Ge$_2$Ni$_2$ScSi (space group I4/mmm), (001) surface / RPBE / barrier to splitting gaseous H2 in RPBE: 0.67 eV / energy of H2's fragments side by side in RPBE: -0.12 eV / transition-state energy for splitting H2 in RPBE: 0.67 eV
LaNiAlGe2 (space group I4mm), (112) surface / RPBE / barrier to splitting gaseous H2 in RPBE: 0.12 eV / barrier to splitting adsorbed H2 in RPBE: 0.20 eV / transition-state energy for splitting H2 in RPBE: 0.12 eV / adsorption energy of whole H2 in RPBE: -0.08 eV / energy of H2's fragments side by side in RPBE: -0.18 eV
Hf$_4$In$_2$N$_3$ (space group P$\bar{3}$m1), (0001) surface / RPBE / barrier to splitting gaseous H2 in RPBE: 1.03 eV / transition-state energy for splitting H2 in RPBE: 1.03 eV / energy of H2's fragments side by side in RPBE: 0.41 eV
AlBaPd (space group P4/nmm), (001) surface / RPBE (remark: on (001), nearest to Ba and Pd) / barrier to splitting gaseous H2 in RPBE: 0.29 eV / transition-state energy for splitting H2 in RPBE: 0.29 eV